First-principles data

Be2Zn3Se5 (R3m); MACE-MPA-0 (machine-learned potential); heat of formation: -0.7 eV per atom